{"formula": "InBiO₃", "sg": "R-3", "xc": "DFT-PBEsol", "remark": "without LO-TO splitting", "highest phonon wavenumber at q = 0 (without LO–TO splitting) [cm⁻¹]": 532}
{"formula": "ZrIrNiSi₂", "sg": "I-4m2", "xc": "DFT-HSE06", "C33 [GPa]": 376.0, "C44 [GPa]": 93.49, "ν_VRH": 0.287, "polycrystalline P-wave velocity [km/s]": 6.175, "aggregate shear-wave velocity VS [km/s]": 3.376, "Debye temperature ΘD from the average sound velocity [K]": 461.1}
{"formula": "Au4SnGe3As4", "sg": "P1", "xc": "SevenNet-l3i5 (machine-learned potential)", "formation energy per atom [eV atom⁻¹]": -0.04}
{"formula": "Sc₂InAlN₄", "sg": "P4mm", "xc": "DFT-HSE06", "wavenumber of the lowest-lying optical phonon at the Brillouin zone centre (negative if imaginary) [cm⁻¹]": -148.2}
{"formula": "Ta₅V", "sg": "Cmmm", "xc": "DFT-HSE06", "calculated band-gap energy [eV]": 0.00}
{"formula": "NbRuPt2", "sg": "P4/mmm", "xc": "DFT-r2SCAN", "formation energy per atom [eV atom⁻¹]": -0.58}
{"formula": "TiNiCu", "sg": "I4mm", "xc": "DFT-PBEsol", "remark": "without LO-TO splitting", "highest phonon wavenumber at q = 0 (without LO–TO splitting) [cm⁻¹]": 286}
{"formula": "Ga₃AlP₂Sb₂", "sg": "P3m1", "xc": "OFR2", "formation energy per atom [eV atom⁻¹]": -0.28}
{"formula": "TaTiCN", "sg": "P-6m2", "case": "at the lattice parameters of TaWCN", "xc": "DFT-HSE06", "average DOS within approximately ±0.2 eV of the Fermi level [states/eV per atom]": 0.475}
{"formula": "BaCaSi₄", "sg": "P-3m1", "xc": "DFT-PBEsol", "C33 [GPa]": 69.79, "C44 [GPa]": 48.64, "direction-averaged ωp [eV]": 3.720, "in-plane Drude plasma frequency [eV]": 4.096, "Drude plasma frequency for light polarized along c [eV]": 2.822, "(ρλ)_avg over directions [10⁻¹⁶ Ω m²]": 25.05}
{"formula": "WMoRu₂", "sg": "Pmmm", "xc": "PET-OMAD-S (machine-learned potential)", "Hill-averaged shear modulus GH [GPa]": 106.7, "Hill Young's modulus EH [GPa]": 286.2, "ν_VRH": 0.342, "polycrystalline P-wave velocity [km/s]": 5.661, "aggregate shear-wave velocity VS [km/s]": 2.775, "Debye temperature ΘD from the average sound velocity [K]": 381.0}
{"formula": "RbTaF6", "sg": "Fm-3m", "case": "-1% uniaxial strain along [001]", "xc": "r²SCAN+D3(BJ)-ATM", "mean electronic dielectric constant ε∞": 1.672, "directionally averaged long-wavelength refractive index": 1.293, "birefringence (ne − no)": 0.001}
{"formula": "In2GaN3", "sg": "P3m1", "xc": "DFT-PBEsol", "volume [A^3/atom]": 14.1}
{"formula": "SrSnTeO₆", "sg": "P312", "xc": "vdW-DF2", "me* [mₑ]": 0.41}
{"formula": "HfW", "sg": "Fd-3m", "xc": "OFR2", "volume [A^3/atom]": 17.8}
{"formula": "Ti₂MoAu", "sg": "Fm-3m", "xc": "BEEF-vdW", "remark": "without LO-TO splitting", "highest phonon wavenumber at q = 0 (without LO–TO splitting) [cm⁻¹]": 230}